DFT-LDA gives CeAu2P2 (I4/mmm, no. 139) an electronic density of states near the Fermi level (within about 0.2 eV) of 1.188 states/eV per atom.